Simulation summary

Mn2WB4 (Immm, #71), (110) face by r2SCAN meta-GGA -> electron work function 4.73 eV
V6YS8 (R-3, #148) by DFT (PBEsol) (remark: the magnetic order is undecided) -> maximum local moment m_max 0.12 μB, net magnetization 0.05 T, absolute spin polarisation at the Fermi level 4 %, energetic preference for ferromagnetism over the lowest-lying alternative ordering 0.0 meV per magnetic atom
VCu2O3 (P-62c, #190) by r²SCAN+U -> heat of formation -1.50 eV atom⁻¹
WIrO5 (Pnna, #52) by r²SCAN+rVV10 (remark: the magnetic order is undecided) -> maximum local moment m_max 0.42 μB, net magnetization 0.15 T, absolute spin polarisation at the Fermi level 70 %, energetic preference for ferromagnetism over the lowest-lying alternative ordering 0.0 meV per magnetic atom
MoSn2Te5 (P3, #143) by r²SCAN+rVV10 -> cell volume per atom 30.0 Å^3/atom
Ni6O5(OH)2 (R-3m) by r²SCAN+U+rVV10 -> total magnetic moment per atom 0.00 Bohr magnetons per atom
Te2Se2O3 (P1, #1) by r²SCAN+rVV10 -> total magnetic moment per atom 0.00 Bohr magnetons per atom
V3Se4 (P6_3/m, #176) by r2SCAN meta-GGA -> total magnetic moment per atom 0.00 Bohr magnetons per atom
MnTa4C3 (P6_3/mmc, #194) by r2SCAN meta-GGA -> K_0 220 GPa
GaCoBiO6 (P321, #150) by r²SCAN+U+rVV10 -> maximum local moment m_max 0.94 μB
Ir9Rh3Fe4 (Pm-3m, #221) by r2SCAN meta-GGA -> cell volume per atom 13.7 Å^3/atom
tetragonal TcSrO3 by r2SCAN meta-GGA -> total magnetic moment per atom 0.00 Bohr magnetons per atom
Cu2RhO2F (P-1) by r2SCAN meta-GGA -> heat of formation -0.94 eV atom⁻¹
BaSc2Se4 (P2/m), (111) surface by r2SCAN meta-GGA -> surface energy 0.33 J/m^2
LiNi2Fe3O10B2 (Pbam, #55) by r²SCAN+U -> ρ_calc 4.61 g/cm3, decomposition energy (negative if stable) 57 meV/atom
NbO4SeF (P2_1/c, #14) by r²SCAN+rVV10 -> ρ_calc 4.24 g/cm3, decomposition energy (negative if stable) -4 meV/atom, E_coh 5.21 eV atom⁻¹